Simulation summary

With PBE0-D3(BJ)//ωB97X-D3(BJ), we obtain for gaseous Hf(OMe)4(py) (name: tetramethoxo(pyridine)hafnium) (remark: not checked against measurements) a vertical IE of 8.48 eV, an adiabatic ionisation energy of 7.74 eV, an EA (adiabatic) of 0.56 eV and an anion VDE of 1.10 eV.